- SrNiPdAs2 (space group No. 139): r²SCAN plasma frequency 3.70 eV, rms Fermi velocity 4.71 ×10⁵ m/s, resistivity times mean free path 19.2 ×10⁻¹⁶ Ω m², lowest plasma frequency 1.99 eV, highest plasma frequency 4.30 eV, resistivity times mean free path along best axis 14.4 ×10⁻¹⁶ Ω m²
- Sc4Cu2In5 (space group No. 10): r²SCAN states at the Fermi level per eV per atom of its element (Sc 3d) 0.78, states at the Fermi level per eV per atom of its element (Cu 3d) 0.087, states at the Fermi level per eV per atom of its element (In 5s) 0.029, states at the Fermi level per eV per atom of its element (In 5p) 0.28
- Sc5Nb (space group No. 65): r²SCAN states at the Fermi level per eV per atom of its element (Sc 3d) 0.92, states at the Fermi level per eV per atom of its element (Nb 4d) 0.60
- MnP2S6 (space group C2/c): r²SCAN computed band gap 2.2 eV
- BaAl2GeSi (space group P3m1): r²SCAN shear modulus 38.8 GPa, Young's modulus 95.4 GPa, Poisson ratio 0.23, density 3.95 g/cm³, hydrostatic bulk modulus 58.7 GPa, universal anisotropy index 0.57
- K3Pu3VS8 (space group No. 166): HSE computed gap of one spin 3.40 eV
- Fe2NiAl4 (space group No. 139): r²SCAN states at the Fermi level 0.26 per eV per atom
- Bi2GaAlO6 (space group No. 14): HSE computed band gap 3.7 eV
- Ba2Cu2SbP (space group P-6m2): r2SCAN+rVV10 field gradient Vzz (Ba) -5.77 ×10²¹ V/m², field gradient's asymmetry (Ba) 0.00, quadrupole coupling size (Ba) 32.9 MHz, highest NQR line (Ba) 16.5 MHz, field gradient Vzz (Sb) -4.01 ×10²¹ V/m², field gradient's asymmetry (Sb) 0.00
- C14H24AuKN2O6S2 (space group No. 2): r2SCAN+rVV10 energy of formation -0.3 eV per atom
- Yb2CuGe4O12 (space group No. 2): r2SCAN shifted to the HSE06 gap refractive index at long wavelengths 1.71, electronic permittivity 2.94, refractive index at 589 nm 1.73, birefringence at long wavelengths 0.062, birefringence at 589 nm 0.066, Abbe number 62
- Rb3NaCu2F9 (space group P-3m1): r²SCAN nearest neighbours (Cu–F) 1.92 Å, nearest neighbours (Na–F) 2.26 Å, nearest neighbours (Rb–F) 2.86 Å
- Sr2PtZn (space group P21/m): r²SCAN nearest neighbours (Pt–Zn) 2.57 Å, nearest neighbours (Sr–Zn) 3.17 Å
- Tl2YPuO6 (space group Fm-3m): r²SCAN energy above hull 121 meV/atom, cohesive energy 5.15 eV/atom, density 8.83 g/cm³, formation energy with spin-orbit coupling -2.319 eV/atom
- Li2PbPuCl8 (space group No. 2): r2SCAN+U energy above hull 30 meV/atom, density 3.63 g/cm³
- CClF3 (space group No. 36): r2SCAN+rVV10 elastic constant (C44) 5.0 GPa, elastic constant (C55) 7.3 GPa, elastic constant (C66) 1.6 GPa
- SrMg4Ir2 (space group No. 136): r²SCAN interband ε2 (3 eV) 13, interband ε2 (5 eV) 3.0
- K3ScCr2S6 (space group No. 12): r2SCAN shifted to the HSE06 gap onset of direct absorption at 1 per μm 2.86 eV, computed onset above band gap 0.27 eV, onset of direct absorption at 10 per μm 2.95 eV, direct absorption at 589 nm 0.00 per μm, efficiency of an ideal solar cell 0.5 μm thick by direct absorption 5.7 %
- KTl2TbBr6 (space group No. 146): HSE (remark: 4f levels left out) computed least direct gap 4.94 eV
- MgSnSb (space group P21/m): r2SCAN+rVV10 colour CIELAB (L*) 77, colour CIELAB (a*) -2, colour CIELAB (b*) -6, colour CIELAB (C*) 6
- Mg2Rh3As (space group No. 166): r²SCAN elastic constant (C11) 241 GPa, elastic constant (C12) 93.4 GPa, elastic constant (C13) 108 GPa, elastic constant (C33) 283 GPa, elastic constant (C44) 54.6 GPa, elastic constant (C14) 17.1 GPa
- Li2LaNpF8 (space group No. 82): r2SCAN shifted to the HSE06 gap onset of direct absorption at 1 per μm 4.18 eV, computed onset above band gap 0.10 eV, onset of direct absorption at 10 per μm 6.00 eV, direct absorption at 589 nm 0.00 per μm, efficiency of an ideal solar cell 0.5 μm thick by direct absorption 0.0 %
- FeZrF6 (space group P-1): r2SCAN+U mean Bader charge (Fe) 1.65 e, mean Bader charge (Zr) 2.90 e, mean Bader charge (F) -0.76 e
- BaLa2F8 (space group No. 12): r²SCAN electrons per atom (filled shells, Ba 5p) 5.9, band centre from the valence band top (filled shells, Ba 5p) -8.17 eV, electrons per atom (filled shells, La 5d) 0.9, band centre from the valence band top (filled shells, La 5d) -1.93 eV, electrons per atom (filled shells, La 4f) 0.2, band centre from the valence band top (filled shells, La 4f) -1.21 eV